First-principles data

compound; symmetry; case; method; remark; ¹⁴N quadrupole coupling constant e²qQ/h [MHz]; net spin within the atom's Voronoi cell [electrons]
beta-Si3N4; P63/m; Ge on N's site, charge -2, spin 1/2, on the N site with 3 Si at a mean 1.74 Å, about Cs symmetry, nucleus: N with 3 Si at 1.72 to 1.76 Å, 3.09 Å from the atom with the most spin; r²SCAN on HSE06 geometries; this charge is never the stable one; -2.27; 0.059